Li₆AlSn (P4/mmm) | r²SCAN | ratio of the second-largest to the largest principal plasma energy: 1
Li₂Ca₅Hf₁₀N₁₆ (R3̄m) | r²SCAN+rVV10 | ratio of the second-largest to the largest principal plasma energy: 1
Y₂PCl₂ (R3̄m) | r²SCAN+rVV10 | ratio of the second-largest to the largest principal plasma energy: 1
Li₄Cu₂AlSn (P4̄m2) | r²SCAN | ratio of the second-largest to the largest principal plasma energy: 1
LuHI (R3̄m) | r²SCAN+rVV10 (remark: only rough, in a semimetal) | ratio of the second-largest to the largest principal plasma energy: 1
Li₂CuAl (F4̄3m) | r²SCAN | ratio of the second-largest to the largest principal plasma energy: 1
SrGaN (P4/nmm) | r²SCAN | ratio of the second-largest to the largest principal plasma energy: 1 | average interband ε2 from 800 to 2500 nm: 8.6 | spectrally averaged (700–1350 nm) volume-normalised absorption of a small nanosphere in water: 8.6 μm² per μm³ | spectrally averaged (400–700 nm) volume-normalised absorption of a small nanosphere in water: 23.4 μm² per μm³
Li₂Sb (F4̄3m) | r²SCAN | ratio of the second-largest to the largest principal plasma energy: 1
KCu₄S₃ (P4/mmm) | r²SCAN+rVV10 | ratio of the second-largest to the largest principal plasma energy: 1
MgPtSn (F4̄3m) | r²SCAN | ratio of the second-largest to the largest principal plasma energy: 1
YGaO (Cmcm) | r²SCAN+rVV10 | ratio of the second-largest to the largest principal plasma energy: 0.96
Li3MgPd2Ge2 (I-42d) | r²SCAN | ratio of the second-largest to the largest principal plasma energy: 0.99
Li9Cu5Si5 (I-4) | r²SCAN | ratio of the second-largest to the largest principal plasma energy: 1
Na2Sr2Hg (P4/mmm) | r²SCAN | ratio of the second-largest to the largest principal plasma energy: 0.90
MgScS₂ (R3̄m) | r²SCAN | ratio of the second-largest to the largest principal plasma energy: 1 | average interband ε2 from 800 to 2500 nm: 1.6 | spectrally averaged (700–1350 nm) volume-normalised absorption of a small nanosphere in water: 24.3 μm² per μm³ | spectrally averaged (400–700 nm) volume-normalised absorption of a small nanosphere in water: 7.3 μm² per μm³
Ba2PdP3 (P21/c) | r²SCAN+rVV10 | ratio of the second-largest to the largest principal plasma energy: 0.79